First-principles data

When Al2PN (space group P4/mmm, No. 123) is calculated with RPA@r²SCAN (remark: doubtful: the cell and its end members may not have kept one structure), the mixing energy relative to AlN and AlP in the Fm-3m structure is 630.0 meV/atom.